Computed values

Within r²SCAN, orthorhombic AlFeSc (Amm2) is found to have an elongation of the equilibrium morphology of 1.11, an equilibrium crystal shape (ECS) flatness of 1.02, an area-weighted mean surface energy from the Wulff construction of 1.754 J/m2, a formation energy of a 5 nm nanoparticle of -0.148 eV per atom and a particle sphericity from the Wulff construction of 0.96.
cubic GaCo4Fe3 (Im-3m) was studied in r²SCAN, where its ΔH_f equals -0.2 eV per atom.
Within HSE06, rhombohedral VTiO3 (R3c) is found to have a magnetic moment of 0.0 μB/atom.
orthorhombic Fe2TaB2 (Cmmm) was studied in r2SCAN+rVV10, with faces that a learned potential relaxed and DFT didn't, where its 5 nm particle formation energy from slabs optimized with a machine learning potential rather than DFT equals -0.147 eV per atom.
the triclinic Nb8Ti8TlSb7O48 (1-10) surface (P1) was studied in r²SCAN, where its surface energy equals 0.8 J/m2.
Within HSE06, orthorhombic CuLaSrSe3 (Pnma) is found to have a calculated energy band gap of 2.0 eV.
the orthorhombic Al2CoY (041) surface (Cmcm) (NSP calculation) was studied in r²SCAN, where its surface energy equals 1.5 J/m2.
orthorhombic EuSi (Cmcm) was studied in r²SCAN, where its ΔH_f equals -0.7 eV per atom.
Within r²SCAN, tetragonal Fe6GeSi (P4/mmm) is found to have a crystal density of 7.77 g/cc, a formation energy with respect to competing phases of 37 meV atom⁻¹, a cohesion energy of 4.68 eV per atom and a DOS at the Fermi level of 0.66 per eV per atom.
Cu3TaTeS3 (R3m) was studied in HSE06, where its ΔH_f equals -0.7 eV per atom.
Nd5Ge3N (P63/mcm) was studied in r²SCAN, where its crystal density equals 7.11 g/cc, its formation energy with respect to competing phases equals 33 meV atom⁻¹ and its DOS at the Fermi level equals 0.12 per eV per atom.
Within r²SCAN, the monoclinic Nb2O3 (100) surface (C2/c) is found to have a surface energy of 1.4 J/m2.